Calculated properties

Formula  System  Functional  Remark  lg(k_fwd/s⁻¹) at 200 °C  lg(k_fwd/s⁻¹) at 300 °C  lg(k_fwd/s⁻¹) at 400 °C  log10 of the reverse reaction rate per site in s⁻¹ at unit coverages and 300 °C
dissociation of adsorbed Ir(CH2CHCH2)3 into adsorbed Ir(CH2CHCH2)2(CH2CCH2) and H on CH3C-precovered Ir(111) (5.0 CH3C per nm²)  1.61 nm² cell  harmonic transition-state theory on optB88-vdW//rev-vdW-DF2  the same calculation in rev-vdW-DF2 missed its lab check on clean surfaces' barriers; the barrier may be too low, as DFT didn't follow the whole path  10.0  10.5  11.0  -3.0